Calculated properties

BaMgAsF in P4/nmm, (100) surface, 6.5 Å film by DFT-r2SCAN => ionization energy 3.65 eV
Cd2SnO4 (cadmium orthostannate) in C2/m, (100) face, 10.0 Å film by mBEEF => ionization energy 6.18 eV
WSSe in Pnnm, sheet, 2 layers by rev-vdW-DF2 => ionization energy 5.33 eV
HgZn4S2Te3 (11-20) surface in R3m, 8.3 Å film by r²SCAN+rVV10 => ionization energy 5.52 eV
Sc2Se3 (scandium(III) selenide) in P21/m, (010) face, 7.6 Å film by DFT (LDA) => ionization energy 6.16 eV
SiS2 (silicon disulfide), (010) film, about 12 Å thick, with O for the outermost S by DFT-HSE06 => ionization energy 7.72 eV
K2CN2 (potassium carbodiimide) in C2/m, (100) face, 8.1 Å film by DFT-PBEsol => ionization energy 3.24 eV
LaScO3 in P21/m, (001) surface, 12.8 Å film by DFT-PBEsol => ionization energy 5.33 eV